crystal  symmetry  theory  electron effective mass [m_e]
orthorhombic V2SiO4  Pnma  r2SCAN+U  0.51
monoclinic C8H12Cu2O8P2  P2_1/c  r2SCAN+rVV10  31.00
triclinic C12H21N2NaS  P-1  r2SCAN+rVV10  25.00
C13H18BF4NO2  P21  r2SCAN+rVV10  3.20
C18H15Cl2N3O2  P-1  r2SCAN+rVV10  9.80
tetragonal ordered Mg0.25Hg0.5Cd0.25Te  I-42m  r2SCAN+rVV10  0.08
monoclinic C9H10F6O5  P2_1  r2SCAN+rVV10  11.00
orthorhombic La2YTaO7  Cmcm  DFT-r2SCAN  2.20